At the r²SCAN+D3(BJ) level, the (11-20) surface of Ta4AuSiC2 [P-6m2] (7.9 Å film) shows a density of states within about 0.2 eV of the Fermi level of 0.393 states/eV per atom.
According to PBEsol, the monoclinic CoAg3Cu2(100) surface [C2/m] (8.2 Å film) has a mean distance to the nearest neighbour of 2.538 Å, a distance between the film's outermost nuclei of 6.822 Å and a shortest distance between two atoms of 2.435 Å.